Computed values

Calculations on H scission step BH₂OC(CH₃)(CHC(CH₃)(O))* → BHOC(CH₃)(CHC(CH₃)(O))* + H* on the (0001) facet of Co with harmonic transition-state theory on optB88-vdW//rev-vdW-DF2 (remark: the same calculation in rev-vdW-DF2 missed its lab check on barriers) yield a log10(k1/s⁻¹), forward step, T = 200 °C of 12.1, a log10(k1/s⁻¹), forward step, T = 300 °C of 12.4, a log10(k1/s⁻¹), forward step, T = 400 °C of 12.6, a log10(k_rev/s⁻¹) at 300 °C, per site at unit coverages of 9.7 and a log10 of the reactive sticking probability at 300 °C of 0.0. Calculations on a free-standing (110) slab of tetragonal (P42/nmc) Hf₀.₅Zr₀.₅O₂ with 6 cation layers (indexed on a 3.6 × 3.6 × 5.2 Å cell, Hf and Zr in alternate planes, 1×2 cell, bare, held to its symmetry) with LDA on r²SCAN+rVV10 geometries (remark: not checked against measurements) yield a parent-crystal ΔE vs. bulk monoclinic (P21/c) of 84.7 meV per cation.